Calculated properties

At the RPBE level, a cluster of 4 In atoms on the bare NiAl(110) surface (unreacted with the surface) (remark: the same calculation in r2SCAN+rVV10 missed its lab check) shows an energy of the heaped or upright form less the flat-lying form of 0.35 eV.